[r2SCAN+rVV10 with HSE06 band edges] ordered ZnTe0.5Se0.5 [P-4m2], Al substitutional on Zn (AlZn), at the allowed chemical potentials that minimize its formation energy: E_f(q = +1, EF = E_VBM) = -0.90 eV, E_f(q = 0, EF = E_VBM) = 1.07 eV, E_f(q = -1, EF = E_VBM) = 3.67 eV
[r2SCAN+rVV10 with HSE06 band edges] PtP2S6 [C2], F substitutional on S (FS), on the 4c site with fractional coordinates (0.24, -0.0, 0.76): number of unpaired electrons in the +1 charge state = 0.00, number of unpaired electrons in the 0 charge state = 1, number of unpaired electrons in the -1 charge state = 0.00